DFT results

compound, space group, functional, CBM effective mass [m₀]
Y2C3N6, C2/m, AM05, 0.78